First-principles data

rev-vdW-DF2 predicts that the elementary step CH3NH* + * → CH2NH* + H* on Ni(111) (remark: not checked against measurements) has a reaction energy relative to isolated adsorbed species, without coadsorbate interactions of 0.05 eV.